Computed values

DFT (PBE) gives orthorhombic Sn2GeSiO8 (space group #65) (+1.5% biaxial strain in the (001) plane) a volume of 10.9 Å³/atom.

DFT (PBE) gives monoclinic PbRu3O8 (space group #12) (-3% uniaxial strain along [001], other dimensions held) a density of states within about 0.4 eV of the Fermi level of 0.594 states/eV per atom, an energy relative to the unstrained cell of 7.925 meV/atom and a uniaxial stress, positive in tension of -7.312 GPa.

DFT (PBEsol) predicts that trigonal Hg2Zn4Se3Te3 (space group #156) (remark: doubtful) has a shear modulus (Hill average) of 17.90 GPa, a Young's modulus (Hill average) of 48.11 GPa, an elastic constant C11 of 71.77 GPa, an elastic constant C12 of 42.67 GPa, an elastic constant C13 of 33.71 GPa and an elastic constant C33 of 100.9 GPa.

SevenNet-0+D3(BJ) (machine-learned potential) gives rhombohedral Cs2CdTe2O6 (space group #166) a volume of 20.2 Å³/atom.

DFT (PBEsol) gives cubic ReO3 (at 5 GPa) a lattice constant a of 3.745 Å, a density of 7.407 g/cm³, a mean distance to the nearest neighbour of 1.872 Å, a shortest distance from O to its first shell of neighbours of 1.872 Å, a longest distance from O to its first shell of neighbours of 1.872 Å and a change in volume of -1.841 %. When ReO3 (Pm-3m) at ambient pressure is measured, the density is 7.4 g/cm³. When ReO3 (simple cubic, Pm-3m) at ambient pressure is measured, a = 3.734 Å.

DFT (PBE) gives orthorhombic PtNi5 (space group #47) (-3% uniaxial strain along [001], other dimensions held) a magnetic moment of 0.60 μB/atom.

DFT (PBEsol) gives tetragonal HfZrTi2O8 (space group #89) (-4.5% uniaxial strain along [110]) an electron effective mass of 3.23 m_e.

PET-OMAD-S (machine-learned potential) predicts that orthorhombic Al7GaP4As4 (space group #25) (remark: without LO-TO splitting) has a highest zone-center phonon of 411 cm-1.

DFT (r2SCAN) gives SnGeN2 (space group I-42d) (at 9 GPa) (remark: doubtful: the gap is so narrow that the bands may be crossed or inverted) a calculated smallest direct gap of 0.713 eV.

DFT (PBE) predicts that rock-salt YSb (space group Fm-3m) (remark: without LO-TO splitting) has a highest zone-center phonon of 159 cm-1.

DFT (PBEsol) gives Ta3VC2 (space group P63/mmc) a density of states within about 0.4 eV of the Fermi level of 0.687 states/eV per atom, a spin polarisation near the Fermi level of -0.42 % and a largest spin moment on one atom of 0.982 μB.

DFT (PBEsol) predicts that tetragonal Li2Fe2PAs (space group #99) (-2.25% uniaxial strain along [001], other dimensions held) has a mean distance to the nearest neighbour of 2.340 Å, a shortest distance from P to its first shell of neighbours of 2.191 Å and a longest distance from P to its first shell of neighbours of 2.191 Å.

DFT (LDA) gives trigonal TaWMoP3 (space group #156) (+1.5% uniaxial strain along [0001]) a mean transverse strain of -0.542 %.

rev-vdW-DF2 gives Sn3CuO4 (space group P4mm) a volume of 17.5 Å³/atom.

DFT (PBEsol) predicts that SnGe2SiO8 (space group Cmmm) (-0.5% uniaxial strain along [100]) has an energy relative to the unstrained cell of 0.383 meV/atom and a uniaxial stress, positive in tension of -2.059 GPa.

DFT (r2SCAN) predicts that monoclinic Na4FeO3 (space group #9) has a magnetic moment of 0.50 μB/atom.

r²SCAN+rVV10 predicts that orthorhombic In3P2Sb (space group #44) (remark: doubtful: it includes the strain energy of another functional's geometry) has a formation energy of -0.27 eV/atom.

PET-MAD-S 1.6 (machine-learned potential) gives lonsdaleite (C) (space group #194) a shear modulus (Hill average) of 493.4 GPa, a Young's modulus (Hill average) of 1050 GPa, an elastic constant C11 of 1103 GPa, an elastic constant C12 of 83.83 GPa, an elastic constant C13 of 12.26 GPa and an elastic constant C33 of 1187 GPa. When C (diamond, Fd-3m) is measured, the shear modulus is 540 GPa (298 K, polycrystalline average) and the Young's modulus is 1140 GPa.

DFT (r2SCAN) predicts that a sheet of Nb2Se3Te (+3% biaxial strain in its plane) has a density of states within about 0.2 eV of the Fermi level of 0.786 states/eV per atom.

DFT (PBEsol) gives monoclinic HfWO5 (space group #6) a shortest distance from W to its first shell of neighbours of 1.791 Å and a longest distance from W to its first shell of neighbours of 2.082 Å.

SevenNet-0 (machine-learned potential) predicts that CsCuVN2 (space group P-4m2) (remark: without LO-TO splitting) has a highest zone-center phonon of 370 cm-1.

GLLB-SC predicts that rhombohedral PbMgS2 (space group #160) has a calculated smallest direct gap of 3.122 eV.

DFT (PBE) gives cubic TaRu2Ag (space group #225) (at 15 GPa) a density of states within about 0.2 eV of the Fermi level of 1.281 states/eV per atom and a mean Fermi velocity of 3.094 10⁵ m/s.

PBE+D3(BJ) gives a 2D sheet of Sb6SSe2Te6 a calculated band gap of 0.82 eV.